{"compound": "NbSe2Br2", "space_group": "C2/m", "system": "Te_Se (site 1 of 2), substitution level 1/20", "method": "r2SCAN+D3(BJ)-ATM", "remark": "doubtful: it includes the strain energy of another functional's geometry", "substitution energy E_sub [eV]": 0.51}